1. m-hafnium oxide, substitutional In impurity at the Hf site next to a substitutional Nb impurity at the Hf site, charge +1, spin 1/2, about C1 symmetry, nucleus: Nb with 7 O at 1.88 to 2.26 Å, part of the defect, 3.75 Å from the atom with the most spin: DD-PBE0 on HSE06 geometries spin-up minus spin-down electron count in the atom's Voronoi cell -0.001 electrons
2. gaseous Al2(C5H10N)2(Me)4 in the saturated vapor over solid Al2(C5H10N)2(Me)4 (C5H10N has SMILES [NH-]C1CCCC1), molecular crystal, space group P41212, 4 formula units per primitive cell: r²SCAN-D4//rev-vdW-DF2 (remark: the same calculation in rev-vdW-DF2 missed its lab check on differences between like compounds; melting and decomposition are ignored; this method overstates metal-organics' vapor pressures, on average over tenfold) mole fraction at T(P_vap = 1 Torr) 1
3. Ca-doped polar orthorhombic Hf0.25Zr0.75O2 (Pca2₁) with Ca on 3.12% of cation sites and charge-compensating vacancies on 1.56% of O sites, stress-free, one quasi-random Zr24Hf7CaO63 cell, uniform polarization reversal with oxygen crossing the cation planes, through Pbcm: LDA (remark: not checked against measurements) polarization reversal barrier 139.8 meV per formula unit, relative energy of the reversed state (initial state = 0, dopants not redistributed) 0.1 meV per formula unit, ½ΔP on switching, c-axis component 65.5 μC cm⁻²
4. the reaction Al(CH3)Cl* → AlCl* + CH3* on Al-terminated NiAl(100): harmonic transition-state theory on r²SCAN+rVV10//rev-vdW-DF2 (remark: the same calculation in rev-vdW-DF2 missed its lab check on barriers) log10 of the forward rate constant in s⁻¹ at 200 °C 7.6, log10 of the forward rate constant in s⁻¹ at 300 °C 8.5, log10 of the forward rate constant in s⁻¹ at 400 °C 9.0, lg(k_rev/s⁻¹) at 300 °C, site-normalised, unit coverages 3.7
5. gaseous HfCpF3, name: (cyclopentadienyl)trifluorohafnium: G0W0@ωB97X-D3(BJ)//ωB97X-D3(BJ) (remark: not checked against measurements) binding energy of the occupied level numbered 1 from the HOMO, degenerate sets counted once 10.0 eV, binding energy of the occupied level numbered 2 from the HOMO, degenerate sets counted once 14.1 eV, binding energy of the occupied level numbered 3 from the HOMO, degenerate sets counted once 14.2 eV, binding energy of the occupied level numbered 4 from the HOMO, degenerate sets counted once 14.5 eV, binding energy of the occupied level numbered 5 from the HOMO, degenerate sets counted once 14.7 eV, binding energy of the occupied level numbered 6 from the HOMO, degenerate sets counted once 15.0 eV
6. reaction O2* → 2 O* on Si-terminated ZrSi2(021) (axes c < a < b): optB88-vdW//rev-vdW-DF2 (remark: the same calculation in rev-vdW-DF2 missed its lab check; it probably has a faster way to split; the saddle is mainly another motion than the bond's breaking) forward activation barrier from the adsorbed reactant 0.07 eV, saddle-point energy with respect to the gaseous reactant -2.92 eV
7. wurtzite aluminum nitride, substitutional Hf impurity at the Al site next to a substitutional Hf impurity at the Al site, charge +1, spin 1/2, about Cs symmetry, nucleus: N with 3 Al at 1.88 to 1.89 Å and 1 Hf at 2.08 Å, 2.08 Å from the atom with the most spin, mean of 2 alike: HSE06 principal component of A(¹⁴N) with the smallest absolute value 6.17 MHz, principal component of A(¹⁴N) with the second-largest magnitude 6.26 MHz, largest-magnitude principal value of the ¹⁴N hyperfine tensor 10.6 MHz, core polarisation term of the ¹⁴N isotropic HFCC -1.10 MHz
8. H loss from AlH(CH3)2* to give Al(CH3)2* and H* on the Al-terminated (110) facet of Al3Ti already carrying 17.1 Al adatoms per nm², 1.4 nm² cell: harmonic transition-state theory on rev-vdW-DF2 (remark: this method missed its lab check on clean surfaces' barriers) log10 of the forward rate constant in s⁻¹ at 200 °C 8.1, log10 of the forward rate constant in s⁻¹ at 300 °C 8.9, log10 of the forward rate constant in s⁻¹ at 400 °C 9.4, lg(k_rev/s⁻¹) at 300 °C, site-normalised, unit coverages 10.6, log10 of the fraction of gas-phase collisions with the surface that lead to reaction at 300 °C 0.0
9. Ti5Si3 (P63/mcm), Ga migration by the interstitial mechanism: optB86b-vdW on r²SCAN geometries (remark: not checked against measurements) migration energy along [001] 1.90 eV, upper bound on the barrier to 3D long-range migration, Em 4.49 eV, solution energy at the highest saddle point, relative to bulk Ga 2.27 eV, energy cost of the true interstitial over the most stable form, where it replaces a host atom on its site 0.17 eV, activation energy for migration as a true interstitial, with no stop on a host atom's site 1.73 eV
10. BBr3 + AlI3 → BBr2I + AlBrI2 (gas-phase ligand exchange): PBE0-D3(BJ)//ωB97X-D3(BJ) (remark: not checked against measurements) enthalpy change at 298 K from the separated reactants to the singlet activated complex of step 2 of 2 -23.8 kJ mol⁻¹
11. first intermediate in the aqueous cleavage of the Si-N bond of SiF2-NH in the ring SiF2NH(SiH2NH) (a cluster model of silicon nitride) by HF2⁻, 3 further explicit waters, etchant at 1 mol/L, associative path; at this point: adduct: B3LYP-D4/C-PCM interatomic distance r(Si-N) for the bond to the departing group 1.864 Å
12. formation of SiH3SiHSiH3* and H* from Si3H8* on the Co/Si-terminated CoSi(100) slab with Cl preadsorbed at an areal density of 8.5 nm⁻², 1.17 nm² cell: r²SCAN+rVV10//rev-vdW-DF2 (remark: the same calculation in rev-vdW-DF2 missed its lab check on clean surfaces' barriers; the surface itself rearranges; the layer rearranges into a higher form than its reference, and a lower one may exist; the barrier may be too low, as DFT didn't follow the whole path; the slab's lower magnetic state isn't used; it binds differently on the clean surface; the clean surface's value is doubtful) change in apparent activation energy relative to the clean surface, both measured from the gas phase 4.58 eV
13. wurtzite GaN (P63mc), Cd on Ga's site next to Mn on Ga's site, in its lowest form at each charge: DD-r²SCAN (remark: not checked against measurements) ΔV_rel (q = +1, EF = EV) 6.8 Å3, Ω_rel for q = +1 with EF at the conduction-band minimum 12.8 Å3, rate of change of the formation energy with equibiaxial tensile strain in (001), charge +1, Fermi level at the top of the valence band -161 meV/%, rate of change of formation energy with axial tensile strain, stress applied along [100] only, charge +1, electron chemical potential at the valence band maximum -54 meV/%
14. the reactant complex of the gas-phase protolysis MoOCl4 + PH3 → MoO(PH2)Cl3 + HCl, singlet: PBE0-D3(BJ)//ωB97X-D3(BJ) (remark: not checked against measurements) H(298 K) − ΣH(free reactants, 298 K) -40.6 kJ mol⁻¹
15. a-InGaZnO (In:Ga:Zn = 2:1:2), O atom (bonded to 2 In and 2 Zn; 2.66 Å from the defect) at an O vacancy holding one H (charge +1; as H on metal; the missing O was bonded to 2 In and 1 Zn; nearest metals In at 2.1 Å, Zn at 2.5 Å, Zn at 2.6 Å, In at 2.7 Å and Zn at 3.2 Å): r2SCAN (remark: such values missed their lab check; a learned potential made the glass) C_Q(¹⁷O) 2.73 MHz, quadrupolar asymmetry parameter ηQ 0.72
16. vitreous La2Si2O7, reaction La-O + HCl → La-Cl + H-O of one molecule with one La-O bond, at one 2.64 Å bond picked as typical, with the attacked La bonded to 8 O, and the leaving O to 1 Si and 3 La at angles of 94°, 98° and 113° to the bond, before the molecule comes: r²SCAN+rVV10 (remark: a learned potential made the glass) net charge on the attacked La by Bader partitioning 2.22 e, QTAIM charge of the leaving O atom -1.56 e